DFT results

r²SCAN predicts that the point defect Sn_Nb in Nb3Te4 (P63/m, #176) (site fraction 1/12) has a substitution energy of 2.26 eV. SevenNet-l3i5 (machine-learned potential) gives the point defect F_N (site 2 of 3) in Nb3CN2 (P-6m2, #187) (site fraction 1/16) a substitution energy of -0.26 eV. PBEsol predicts that Cr substituting for Ti in TiAu4 (C2/m) (1 in 6) has a substitution energy of 1.81 eV. r²SCAN gives the point defect Au_Pd in L12 Pd3Sn (Pm-3m, #221) (site fraction 1/24) a substitution energy of 0.40 eV.